PH4Br [P4/nmm], nanosheet, 2L / HSE06+D3 / thickness between the outermost atoms 8.540 Å / avg. interlayer spacing 4.271 Å
MoNbSe4, neutral molybdenum vacancy in a sheet, 36-atom supercell / DFT (r2SCAN) / thickness between the outermost atoms 3.666 Å / average outward movement of the atoms coordinating the defect site 0.018 Å / maximum change in position of a host atom 0.259 Å
BiSbTe2Se, neutral Se-on-Sb antisite (next to 1 Se and 5 Te) in a sheet, 20-atom cell / DFT (r2SCAN) / thickness between the outermost atoms 7.633 Å / average outward movement of the atoms coordinating the defect site 0.098 Å / maximum change in position of a host atom 0.751 Å
SiS2, substitutional gallium on the silicon site in a sheet, x_Ga = 4.17% / DFT (r2SCAN) / thickness between the outermost atoms 2.720 Å / doped-site bond distance d_avg, averaged over the 6 nearest neighbours 2.420 Å / per-atom area change ΔA/A0 0.144 %
IrNi3Se8, neutral Ni vacancy in a sheet, 36-atom cell / DFT (r2SCAN) / thickness between the outermost atoms 3.037 Å / average outward movement of the atoms coordinating the defect site -0.150 Å / maximum change in position of a host atom 0.888 Å
ordered Sn0.5Ge0.5Se, neutral tin vacancy (site 2 of 2) in a sheet, 32-atom supercell / DFT (PBEsol) / thickness between the outermost atoms 3.057 Å / average outward movement of the atoms coordinating the defect site 0.185 Å / maximum change in position of a host atom 0.380 Å
CrLiBr4, neutral antisite chromium on the lithium sublattice in a sheet, 36-atom supercell / DFT (r2SCAN) / thickness between the outermost atoms 3.215 Å / average outward movement of the atoms coordinating the defect site -0.026 Å / maximum change in position of a host atom 0.167 Å
ordered HfS1.5Se0.5, neutral sulfur vacancy (site 3 of 6) in a sheet, 36-atom supercell / DFT (r2SCAN) / thickness between the outermost atoms 3.250 Å / average outward movement of the atoms coordinating the defect site 0.367 Å / maximum change in position of a host atom 0.371 Å
GaInS2Se [Cmc21], nanosheet, 3L / HSE06+D3 (remark: doubtful: the cell may not be fully relaxed) / thickness between the outermost atoms 27.06 Å / avg. interlayer spacing 9.843 Å
ZrSeHI [R3m], nanosheet, 3L / r2SCAN+D3(BJ) / thickness between the outermost atoms 18.17 Å / avg. interlayer spacing 7.175 Å
Mo2NbSe6, neutral selenium vacancy (next to 3 Mo) in a sheet, 27-atom supercell / DFT (r2SCAN) / thickness between the outermost atoms 3.406 Å / average outward movement of the atoms coordinating the defect site -0.024 Å / maximum change in position of a host atom 0.111 Å
Li2TeI6, neutral tellurium vacancy in a sheet, 63-atom supercell / DFT (PBEsol) / thickness between the outermost atoms 3.497 Å / average outward movement of the atoms coordinating the defect site -0.339 Å / maximum change in position of a host atom 0.586 Å